DFT results

[PW6B95-D3(BJ)//ωB97X-D3(BJ)] the product complex of the gas-phase silylation W((CH3)3CN)2(N(CH3)2)2 + SiH4 → W((CH3)3CN)2(N(CH3)2)(SiH3) + HN(CH3)2, singlet (remark: not checked against measurements): enthalpy at 298 K relative to the separated reactants = 3.5 kJ/mol
[ωB97M-V//ωB97X-D3(BJ)] the reactant complex of the gas-phase ligand exchange Hf(CH3O)(CH3)3 + Al(CH3)3 → Hf(CH3)4 + Al(CH3O)(CH3)2, singlet (remark: not checked against measurements): enthalpy at 298 K relative to the separated reactants = -78.3 kJ/mol